## Co2MnO5(OH) [Cm]
DFT-HSE06 results
calculated least direct gap: 0.77 eV